Within DFT (LDA), a sheet of La2SnI2 (P-3m1) (1 layer) (remark: doubtful: the gap is so narrow that the bands may be crossed or inverted) is found to have a calculated direct band gap of 0.289 eV.

Within DFT-r2SCAN, the neutral Se self-interstitial in NaTi5Se8 (No. 12) (28-atom cell, from the pure elements) is found to have an energy of formation of 1.08 eV.

Within DFT-HSE06, a (110)-oriented Fe5O8 surface (No. 12) (4.8 Å film) (remark: doubtful) is found to have an E_vac − E_VBM of 6.00 eV.

NiAs-type PtSn (P63/mmc) was studied in LAK, where its near-Fermi-level density of states (DOS, window half-width ≈ 0.4 eV) equals 0.348 states/eV per atom.

Within DFT-r2SCAN, the (100) surface of CePd2Si2 (I4/mmm) (8.3 Å film) is found to have a net magnetization of 0.19 μ_B/atom.

A neutral Ge-on-Co antisite in Fe6CoGe (R-3m) (32-atom cell) was studied in DFT-r2SCAN, where its mean outward displacement of first-shell atoms from the defect site equals 0.054 Å and its maximum host-atom displacement equals 0.059 Å.

Sr3SbO6 (No. 148) was studied in DFT-r2SCAN, where its a-axis lattice constant equals 6.101 Å and its lattice constant c equals 14.38 Å.

MgHfTiAg (No. 35) was studied in PBEsol+DMFT, where its largest long-lived d-shell local moment in the paramagnetic state equals 0.161 μ_B, its largest instantaneous d-shell magnetic moment equals 1.683 μ_B and its quasi-particle mass in units of the bare band mass equals 1.117.

Sc3RhCu2 (No. 164) was studied in SevenNet-l3i5 (machine-learned potential), where its formation energy from the elements equals -0.54 eV/atom.

Within DFT-r2SCAN, La3YBi2Sb2 (No. 65) is found to have a formation energy from the elements of -1.38 eV/atom.

A neutral B vacancy in TaRu3B (Pm-3m) (35-atom cell) was studied in DFT-HSE06, where its near-Fermi-level density of states (DOS, window half-width ≈ 0.4 eV) equals 0.253 states/eV per atom.

A neutral H interstitial in YAu8Al4 (C2/m) (26-atom cell, from the pure elements) was studied in DFT-r2SCAN, where its energy of formation equals 0.81 eV.

Within r2SCAN+D3(BJ)-ATM, substitutional Cl on the I site in AlSeI (No. 12) (1 in 12) is found to have a calculated largest gap near EF of 2.289 eV and a calculated energy of the lowest unoccupied state relative to the highest occupied state of 2.289 eV.

Within PET-OMat-S (machine-learned potential), Ag4Ga4TeSSe6 (No. 1) (remark: doubtful: the cell and its end members may not have kept one structure) is found to have a mixing energy relative to Ag2Ga2SSe3 and Ag2Ga2TeSe3 in the P1 structure of -17.27 meV/atom.

Within DFT-PBEsol, Li3AgCd2Ge2Se6Te2 (No. 1) is found to have a formation energy from the elements of -0.54 eV/atom.

Within DFT-HSE06, a (001)-oriented SrGeN2 surface (No. 14) (10.5 Å film) is found to have a calculated direct band gap of 2.502 eV.

a (100)-oriented Ti7Nb3 surface (No. 12) (13.0 Å film) was studied in DFT-PBEsol, where its work function Φ equals 3.84 eV.

Within DFT-r2SCAN, a (101) film of MgSc4Ag (about 13 Å thick, with Zr for the outermost Sc) is found to have a calculated band-gap energy of 0.00 eV.

Within DFT-r2SCAN, the (11-20) surface of LiCaSn (P-6m2) (7.3 Å film) is found to have a surface energy γ of 0.82 J m⁻².

Within revPBE0, substitutional Te on the S site (site 4 of 6) in ZrSn4S6Se4 (No. 156) (1 in 18) is found to have a calculated largest gap near EF of 1.994 eV and a calculated energy of the lowest unoccupied state relative to the highest occupied state of 1.994 eV.

Within DFT (LDA), a (110)-oriented Pt4Pd4Zn surface (No. 139) (5.8 Å film) is found to have a work function Φ of 5.48 eV.

Within DFT-HSE06, a neutral As vacancy in CdIn2SiAs4 (No. 121) (32-atom cell, from the pure elements) (remark: doubtful: it includes the strain energy of another functional's geometry) is found to have an energy of formation of 3.02 eV.

Within DFT-PBEsol, WV2O5N (No. 8) (middle pair) (remark: doubtful: the reference from which the result counts may be unsound) is found to have a defect pairing energy (negative when pairing is favourable) of 0.114 eV.

Substitutional Cl on the S site (site 2 of 3) in Hf3Sn2S3Se7 (No. 156) (1 in 9) was studied in r2SCAN+D3(BJ) (remark: doubtful), where its total magnetization of the cell equals 0.473 μ_B and its maximum spin magnetic moment on a single atom equals 0.081 μ_B.

a (110)-oriented MgZr4Zn surface (No. 123) (4.4 Å film) was studied in DFT-HSE06, where its work function Φ equals 3.62 eV.

VGe2 (No. 69) was studied in DFT (LDA), where its near-Fermi-level density of states (DOS, window half-width ≈ 0.4 eV) equals 0.489 states/eV per atom.

Within DFT-HSE06, a (001)-oriented SrZn surface (No. 62) (6.2 Å film) is found to have a calculated band-gap energy of 0.00 eV.

Within r2SCAN+SOC, substitutional Zr on the Ti site in Ti3Zn3N (No. 227) (1 in 12) is found to have a substitution energy of 0.12 eV.

Co4Ag4CuRu3 (No. 8) was studied in DFT-HSE06, where its net magnetization equals 1.14 μ_B/atom.

Substitutional N on the O site (site 2 of 3) in SrHfV2O8 (No. 12) (1 in 32) was studied in HSE12, where its calculated largest gap near EF equals 2.668 eV, its calculated energy of the lowest unoccupied state relative to the highest occupied state equals 2.668 eV, its total magnetization of the cell equals 1 μ_B and its maximum spin magnetic moment on a single atom equals 0.627 μ_B.

Sr substituting for Ca in CaAu2Al (R-3m) (1 in 8) was studied in DFT-HSE06, where its substitution energy equals 0.05 eV.

A neutral Zr vacancy in HfZrAu2Ge4 (No. 99) (32-atom cell, from the pure elements) was studied in DFT-PBEsol, where its energy of formation equals 3.38 eV.